We ran r2SCAN on an O atom (bonded to 3 In and 1 Ga; 2.43 Å from the defect) at an O vacancy holding one H (charge -1; as H on metal; the missing O was bonded to 2 In and 1 Ga; nearest metals Ga at 1.5 Å, In at 2.0 Å, In at 2.6 Å, In at 3.2 Å and Ga at 3.2 Å) in amorphous In-Ga oxide (In:Ga = 2:1) (remark: such values missed their lab check; a learned potential made the glass; it may ionize in a larger cell; metals trap two of the electrons, and in HSE06 such forms are almost never as stable as charge +1) and found that its ¹⁷O NMR quadrupolar coupling parameter C_Q is 2.36 MHz and its electric-field-gradient (EFG) asymmetry η is 0.42.

We ran HSE06 on r2SCAN geometries on an O atom (bonded to 1 In and 2 Ga at 1.83 to 2.00 Å) in amorphous InGaZnO_x (In/Ga/Zn molar ratio 2/3/1) (quenched sample no. 4, free of defects) (remark: such values missed their lab check; a learned potential made the glass) and found that its ¹⁷O NMR quadrupolar coupling parameter C_Q is 6.33 MHz.

When an O atom (bonded to 2 In and 1 Ga; to 3 In and 1 Ga without the defect; 3.39 Å from the defect) at an O vacancy with one H 4.0 Å away (charge -1; as H on metal; the missing O was bonded to 4 In; the metals nearest to the vacant site are In at 1.7 Å, In at 1.9 Å, In at 2.0 Å, Zn at 3.7 Å and Ga at 3.8 Å) in amorphous InGaZnO_x (In/Ga/Zn molar ratio 4/1/1) is calculated with LAK on r2SCAN geometries (remark: such values missed their lab check; a learned potential made the glass; metals trap two of the electrons, and in HSE06 such forms are almost never as stable as charge +1; the sign means little, as η is near 1), the ¹⁷O NMR quadrupolar coupling parameter C_Q is -3.51 MHz.

When an O atom (bonded to 2 Ga and 2 Zn; 3.01 Å from the defect) at an O vacancy (charge 0; the missing O was bonded to 2 Ga and 1 Zn; nearest metals Ga at 1.5 Å, Ga at 1.6 Å, Zn at 1.6 Å, Zn at 3.7 Å and Ga at 3.8 Å) in amorphous Ga-Zn-O with Ga:Zn = 2:1 is calculated with LAK on r2SCAN geometries (remark: such values missed their lab check; a learned potential made the glass), the ¹⁷O NMR quadrupolar coupling parameter C_Q is 4.52 MHz.

When an O atom (bonded to 1 Ga and 3 Zn; 4.00 Å from the defect) at an O vacancy (charge +2; the missing O was bonded to 2 Ga and 2 Zn; nearest metals Ga at 2.2 Å, Zn at 2.4 Å, Zn at 2.5 Å, Ga at 2.6 Å and Ga at 3.2 Å) in amorphous Ga-Zn-O with Ga:Zn = 1:1 is calculated with r2SCAN (remark: such values missed their lab check; a learned potential made the glass), the ¹⁷O NMR quadrupolar coupling parameter C_Q is 2.64 MHz and the electric-field-gradient (EFG) asymmetry η is 0.57.

When an O atom (bonded to 3 Ga; 2.50 Å from the defect) at an O vacancy with one H 2.4 Å away (charge -1; as H on metal; the missing O was bonded to 4 Ga; the metals nearest to the vacant site are Ga at 1.2 Å, Ga at 1.5 Å, Ga at 3.2 Å, Ga at 3.4 Å and Ga at 3.4 Å) in amorphous Ga$_{2}$O$_{3}$ is calculated with r2SCAN (remark: such values missed their lab check; a learned potential made the glass; metals trap two of the electrons), the ¹⁷O NMR quadrupolar coupling parameter C_Q is 5.81 MHz and the electric-field-gradient (EFG) asymmetry η is 0.38.

When an O atom (bonded to 2 Ga and 1 Zn; 3.86 Å from the defect) at an O vacancy holding one H (charge -1; as H on metal; the missing O was bonded to 3 Ga; nearest metals Ga at 1.8 Å, Ga at 1.8 Å, Ga at 1.9 Å, Zn at 3.6 Å and Ga at 3.6 Å) in amorphous Ga-Zn-O with Ga:Zn = 5:1 is calculated with r2SCAN (remark: such values missed their lab check; a learned potential made the glass; metals trap two of the electrons; the sign means little, as η is near 1), the ¹⁷O NMR quadrupolar coupling parameter C_Q is 5.06 MHz and the electric-field-gradient (EFG) asymmetry η is 0.96.

We ran LAK on r2SCAN geometries on an O atom (bonded to 1 In, 1 Ga and 1 Zn; 2.90 Å from the defect) at an O vacancy with one H 4.4 Å away (charge -1; as H on metal; the missing O was bonded to 3 In; the metals nearest to the vacant site are In at 1.5 Å, In at 2.2 Å, Ga at 2.5 Å, In at 2.7 Å and In at 3.5 Å) in amorphous InGaZnO_x (In/Ga/Zn molar ratio 3/1/2) (remark: such values missed their lab check; a learned potential made the glass; it may ionize in a larger cell; metals trap two of the electrons, and in HSE06 such forms are almost never as stable as charge +1; includes a lasting rearrangement of the glass) and found that its ¹⁷O NMR quadrupolar coupling parameter C_Q is 3.44 MHz.